Computed values

KNaNbF6 in C2/c by HSE06 -> theoretical electronic band gap 2.34 eV
monoclinic CaMgGe₂S₆ in #15 by r2SCAN -> theoretical electronic band gap 1.73 eV